Calculated properties

Within LDA on r2SCAN+rVV10 geometries, a substrate-free ZrO₂ film with a thickness of 2 cation layers, cut parallel to the (001) plane of the polar Pca21 crystal (polar c axis, 1×2 supercell, 1 O²⁻ added to the positive surface and as many removed from the negative surface per 53 Å² cell, surfaces labeled by the as-cut polarization) (remark: not checked against measurements; the film left that phase as it relaxed, and what it became depends on the search) is found to have a slab energy in excess of the bulk crystal divided by the total area of both surfaces of 1.314 J m-2, an energy with respect to the bulk monoclinic (P21/c) phase of 1134.7 meV per cation and a vacuum level difference between the polar faces (positive minus negative) of 0.00 eV. Within r2SCAN+rVV10, a shorted capacitor of polar (Pca21) Hf0.5Zr0.5O2 (001) between Ti-ended TiN(111) electrodes (8 cation planes thick, ordered alloy, rock-salt TiN strained to fit the film, abrupt single-domain model, polarization counted from cubic fluorite, with La in place of all the outermost cations and 1/2 O removed for each outermost cation at its top interface, polarized toward the top interface, at the interface that the polarization points away from) (remark: not checked against measurements) is found to have a N_contacts/A for O(film)–Ti(electrode) of 22.7 per nm², a minimum O(film)–Ti(electrode) interatomic distance d_min of 2.07 Å, an avg. contact length, film O to electrode Ti of 2.16 Å, a N_contacts/A for Zr(film)–Ti(electrode) of 13.9 per nm², a minimum Zr(film)–Ti(electrode) interatomic distance d_min of 2.91 Å and an avg. contact length, film Zr to electrode Ti of 3.47 Å. the Si(OH)F₂-OSi(OH)₃ + OH⁻ + N(CH₃)₄⁺ reaction (aqueous, Si-O cleavage, SiO₂ cluster model) (1 M pre-complexed etchant, +3 explicit H2O, associative route) was studied in ωB97M-V/C-PCM//B3LYP-D4 (remark: this method missed its lab check; the change with temperature is unreliable), where its log10 of the reaction rate per bond in 1/s from the Eyring equation at 80 °C with the preassociated etchant complex at 1 M equals 2.5. An O atom (bonded to 3 Ga; 3.02 Å from the defect) at an O vacancy holding one H (charge -1; as H on metal; the missing O was bonded to 3 Ga; nearest metals Ga at 1.7 Å, Ga at 1.7 Å, Ga at 1.7 Å, Ga at 3.5 Å and Ga at 3.7 Å) in amorphous In-Ga-Zn oxide (In:Ga:Zn = 1:4:1) was studied in LAK on r2SCAN geometries (remark: such values missed their lab check; a learned potential made the glass; metals trap two of the electrons, and in HSE06 such forms are almost never as stable as charge +1), where its ¹⁷O quadrupole coupling C_Q (eQV_zz/h) equals 4.01 MHz. Within HSE06-D3(BJ)//r2SCAN+rVV10, the reaction O-H* + InEt3 → O-InEt2* + C2H6 (first ligand exchange) on hydroxylated α-Al₂O₃(0001) surface with 15.3 nm⁻² of bridging OH (periodic cell with a 1.37 nm² cross section) is found to have a calculated gap between the highest occupied and lowest unoccupied levels of the unreacted thin slab (surface states included) of 5.65 eV, a highest occupied level of the slab relative to the vacuum level before the reaction of -6.32 eV, an E_LUMO − E_vac of the slab before reaction of -0.67 eV, a calculated E_gap (thin slab, incl. surface states, TS) of 4.73 eV, a calculated final-state band gap Eg of the thin slab (with surface states, without any gas-phase product) of 4.51 eV and a post-reaction HOMO level of the slab relative to E_vac (any gaseous by-product removed) of -5.48 eV. The band of the O-H stretch of hydrogen-bonded OH bonded to Si (2 modes per cell) at the reacting site before the step Hf-O-H* + SiH(NMe2)3 → Hf-O-SiH(NMe2)2* + HNMe2 (earlier: HfCl4 binds at O-H and loses Cl as HCl, then H2O replaces the grafted group's Cl with OH, releasing HCl (three times)) on α-cristobalite SiO2(101) with 4.9 single silanols per nm² (1.6 nm² cell) was studied in DFT-PBEsol (remark: not checked against measurements; rough, from few k-points), where its in-plane IR intensity per cell (x + y) equals 3400 km/mol. Within r2SCAN on HSE06 geometries, the complex formed by a Sb substitutional and a Te substitutional in silicon (charge 0, spin 1/2, about C3v symmetry, nucleus: Si with 4 Si at 2.35 to 2.36 Å, 5.72 Å from the atom with the most spin, mean of 6 alike) (remark: the cell is far too small for this state) is found to have a Voronoi spin population of the atom of 0.007 electrons. the gas-phase reaction Ru(C2H5)Cp(CO)2 + Si(OH)(OSiH3)3 → Ru(OSi(OSiH3)3)Cp(CO)2 + C2H6 (second reactant: a molecular model of a lone silanol; surface modeled: silica) was studied in ωB97X-D3(BJ), where its molar reaction entropy ΔrS at T = 298 K and p = 1 bar equals -60.1 J/(mol K) and its zero-point vibrational energy contribution to the heat of reaction equals 0.5 kJ/mol. the reaction Al(CH3)(Cp)* → Al(Cp)* + CH3* on Al/Cu-terminated θ-CuAl2(101) was studied in r2SCAN+rVV10//rev-vdW-DF2 (remark: this method puts whole depositions too far uphill), where its reaction energy with each species adsorbed separately equals -0.11 eV. Within r2SCAN+rVV10, a restructured form of adsorbate-free C54-TiSi₂(001) after adsorbing 11.5 N per nm² (lateral cell area of 1.57 nm²) (remark: a rebuilt layer, which a real surface needn't reach) is found to have an average Bader charge before modification on lifted surface Ti bonded to 4 added N of 1.29 e, an average Bader atomic charge after the modification, for lifted surface Ti bonded to 4 of the added N of 2.07 e, an average pre-modification Ti–Si bond distance over the unbroken backbonds of lifted surface Ti coordinated to 4 added N of 2.558 Å and an average length of the intact Ti–Si back bonds after surface modification (lifted surface Ti bonded to 4 added N) of 2.691 Å. Within transition-state theory with Eckart tunneling on PW6B95-D3(BJ)//ωB97X-D3(BJ), the protolytic elimination of CH₄ from W(CH₃)₄(OH)₂ + H₂O to form W(CH₃)₃(OH)₃ in the gas phase (remark: the same calculation in ωB97M-V missed its lab check on rates) is found to have a log₁₀ of the second-order rate constant (cm³ molecule⁻¹ s⁻¹) in the infinite-pressure limit at 100 °C of -22.5, a log₁₀ of the second-order rate constant (cm³ molecule⁻¹ s⁻¹) in the infinite-pressure limit at 200 °C of -20.8, a log₁₀ of the second-order rate constant (cm³ molecule⁻¹ s⁻¹) in the infinite-pressure limit at 300 °C of -19.7 and a log₁₀ of the second-order rate constant (cm³ molecule⁻¹ s⁻¹) in the infinite-pressure limit at 400 °C of -18.8. An In atom (bonded to 6 O at 2.11 to 2.63 Å) in amorphous InZnO_x (In/Zn = 1/2) (no defects, quench #3) was studied in r2SCAN with semicore states (remark: such values missed their lab check, which had only other elements; a learned potential made the glass), where its C_Q(¹¹⁵In) equals 225 MHz. Within PBEsol on HSE06 geometries, the complex formed by a Ga-on-Mg substitution and a missing Mg atom in magnesium oxide (charge 0, spin 1/2, about Cs symmetry, nucleus: Ga with 6 O at 1.95 to 2.13 Å, part of the defect, 4.6 Å from the atom with the most spin) (remark: HSE06, which gave the structure, may spread the hole too far) is found to have a ⁶⁹Ga quadrupole coupling constant of -8.34 MHz and a Voronoi spin population of the atom of 0.000 electrons. Within RPBE//rev-vdW-DF2, SiH₃N(CH₃)₂/PF₃-covered tetragonal MoSi₂(112) (Si-terminated, 4.0 PF₃/nm²) (simulation cell of 1.24 nm² in the surface plane) (remark: the same calculation in rev-vdW-DF2 missed its lab check on clean surfaces; the surface itself rearranges; the layer rearranges into a lower form than its reference; an adsorbed state may be short-lived; the layer has a lower arrangement that the search missed; the search may have missed a lower arrangement of the layer) is found to have a ΔE_ads (negative for stable adsorption) of 0.31 eV. Within TASK on r2SCAN+rVV10 geometries, a wurtzite Al₀.₇₅Y₀.₂₅N(0001) film sandwiched between Hf-terminated HfN(111) electrodes under short-circuit conditions (single-domain film of 8 cation layers, zigzag-chain ordering of the minority cation, abrupt interfaces, rocksalt HfN coherently strained to the film) (remark: not checked against measurements) is found to have an Ez in the film (+z along the out-of-plane polarization) of 2.9 MV/cm. Within r2SCAN+rVV10//rev-vdW-DF2, the SiH₃Cl* → SiH₃* + Cl* step on NiSi₂(111) with Si termination and 9.5 Cl per nm² preadsorbed (simulation cell of 1.15 nm² in the surface plane) (remark: the same calculation in rev-vdW-DF2 missed its lab check on clean surfaces' barriers; the surface itself rearranges; the layer rearranges into a higher form than its reference, and a lower one may exist; it binds differently on the clean surface) is found to have a change in transition-state energy from the clean surface, with both energies relative to the gas of 2.77 eV. a single H atom on free-standing monolayer 1H-MoS₂ with two S vacancies, one per face, as close together as possible was studied in rev-vdW-DF2 on r2SCAN+rVV10 geometries (remark: barely checked against measurements), where its binding energy at the most stable site (relative to the free atom, positive if bound) equals 2.75 eV, its deepest-site binding energy relative to ½ H₂ (negative if favourable) equals -0.33 eV and its lowest-energy-site energy relative to adsorption on the pristine layer equals -1.97 eV. Sn on Al's site in InAl3As4 (space group P-43m) (an ordered alloy, with the pure elements as reservoirs) was studied in rev-vdW-DF2 with HSE06 band edges (remark: not checked against measurements), where its formation energy for EF in the middle of the band gap equals 1.32 eV and its favoured charge state with the Fermi energy at the middle of the band gap equals 1 e. Within DFT-PBEsol, the band of the antisymmetric Ga-N stretch of N bonded to three Ga and Mo (the highest in wavenumber of 3 such; one mode per cell) at the reacting site after the step MoO2Cl2 → MoO2Cl* + Cl* on bare GaN(10-10) (1.0 nm² cell) (remark: the product may have lower forms) is found to have an average length of the bonds undergoing the stretching vibration of 1.989 Å. Within DFT-HSE06, the complex formed by a B-on-Ga substitution and a Ga antisite on the As site in gallium arsenide (charge +1, spin 1/2, about Cs symmetry, nucleus: Ga with 4 As at 2.45 to 2.47 Å, 6.24 Å from the atom with the most spin, mean of 2 alike) (remark: probably depends on the cell's size; the isotropic part lacks core polarization) is found to have an isotropic hf interaction constant a of ⁶⁹Ga of 14.6 MHz and an axial hyperfine coupling constant b of ⁶⁹Ga (with A∥ = a + 2b) of 6.39 MHz. A Si atom (bonded to 1 H at 1.49 Å, 2 Si at 2.35 to 2.36 Å and 1 Ge at 2.40 Å; bonded to the added H; 1.5 Å into the Si0.75Ge0.25 from the Si0.75Ge0.25/SiO2 interface at the channel's upper face) at a Si vacancy with added H (charge 0; spin moment 1 μB; 2.7 Å into the Si0.75Ge0.25 from the Si0.75Ge0.25/SiO2 interface at the channel's upper face) in a stack of HfO₂ with an interfacial layer of SiO₂ on Si₀.₇₅Ge₀.₂₅(001) strained to match silicon was studied in HSE06 ΔSCF (remark: atoms' shifts narrowly missed their lab check; one small model of the interface; the alloy is an ordered stand-in; the mean of any spin-split line; the frozen core made Si's shifts 12% too large in test molecules), where its Si 2p XPS peak shift towards higher binding energy from the mean peak position inside defect-free Si₀.₇₅Ge₀.₂₅ equals -0.10 eV. Within HSE06 on r2SCAN geometries, GaN (P63mc) at a doping level of 1.2×10²¹ cm⁻³ (2.78% substitution of Ga by Hf) (neutral dopants arranged periodically, fixed undoped r2SCAN cell, without spin-orbit interaction) (remark: not checked against measurements) is found to have a penetration of the Fermi level into the conduction band of the impurity-free host with as many electrons in a uniform positive background of 1.370 eV. interstitial H near the interface of ZrO2/SiO2 on Si(001) (2.7 Å into the amorphous SiO2 from interface 3, the second interface of SiO2 with ZrO2, bonded to 1 O at charge +1, bonded to 1 Si at charge -1, Fermi level at the VBM of Si, against H2 molecules) was studied in DFT-r2SCAN (remark: one site in one model; not checked against measurements), where its formation energy (q = +1) equals 0.20 eV and its formation energy (q = -1) equals 1.03 eV. A Zn atom (with a share of the trapped electrons; neighbours O at 1.91 and 2.03 Å; nearest metal Zn at 2.34 Å; 2.6 Å from the defect) at interstitial H (charge -1; as a hydroxyl; nearest metals Zn at 2.3 Å, Zn at 2.3 Å, Zn at 2.6 Å, In at 2.6 Å and In at 2.6 Å) in amorphous InZnO_x (In/Zn = 1/5) was studied in LAK ΔSCF on r2SCAN geometries (remark: not checked against measurements; a learned potential made the glass; metals trap two of the electrons, and in HSE06 such forms are almost never as stable as charge +1; without the cell's charged background, about 0.2 eV higher per unit of positive charge), where its Zn 2p BE shift vs. mean Zn BE of the defect-free film equals 0.63 eV.